Calculations on monoclinic In₂Sb₂Te₅Se in Pm, No. 6 with HISS (remark: doubtful: it includes the strain energy of another functional's geometry) yield a ΔH_mix relative to InSbTe₃ (R3m) and InSbSe₃ (R3m) of -1.045 meV atom⁻¹.